{"formula": "hydroxylated monoclinic HfO2(001) surface (7.6 bridging OH/nm²)", "case": "surface Hf atom (bonded to 6 O, and to N of the adsorbate; 1.0 Å below the adsorbate-free surface's top heavy atom) beside the adsorbed product of the step O-H* + Sn(NMe2)4 → O-Sn(NMe2)3* + HNMe2, 0.95 nm⁻² coverage", "xc": "r2SCAN on r2SCAN+rVV10 geometries", "remark": "the product may have lower forms", "Bader charge of Hf (ground state) [e]": 2.64, "Bader charge of Hf (with the core hole, counting its charge) [e]": 2.75}
{"formula": "gas-phase reaction of Ni(CO)3 with CH4 giving the oxidative-addition product NiH(CH3)(CO)3", "xc": "transition-state theory with Eckart tunneling on CCSD(T)//ωB97X-D3(BJ)", "remark": "the same calculation in ωB97M-V missed its lab check on rates; a large T1 diagnostic; a far lower saddle may exist; may be far slower at low pressure; its basis overbinds saddles with such heavy atoms, so the barrier is probably too low", "log10 of the rate constant in cm³ molecule⁻¹ s⁻¹ (100 °C, high-pressure limit)": -40.9, "log10 of the rate constant in cm³ molecule⁻¹ s⁻¹ (200 °C, high-pressure limit)": -34.9, "log10 of the rate constant in cm³ molecule⁻¹ s⁻¹ (300 °C, high-pressure limit)": -31.0, "log10 of the rate constant in cm³ molecule⁻¹ s⁻¹ (400 °C, high-pressure limit)": -28.2}
{"formula": "ZnInGaO4", "sg": "R3m", "case": "interstitial Si", "xc": "r2SCAN", "remark": "this charge state isn't settled", "Bader charge of the Si atom (defect charge +2) [e]": 2.81}
{"formula": "amorphous SiO2 with 4.1 OH per nm²", "case": "reaction O-H* + O-MoOCl3* → (O)2MoOCl2* + HCl (later ligand exchange; following O-H* + MoOCl4 → O-MoOCl3* + HCl; the grafted Mo is bonded to one O and one OH of the surface), 1.45 nm² cell", "xc": "rev-vdW-DF2//r2SCAN+rVV10", "remark": "r2SCAN+rVV10 missed its lab check on barriers; one patch of a glass that a learned potential made", "activation barrier [eV]": 1.03, "reverse barrier (from the adsorbed products) [eV]": 0.69}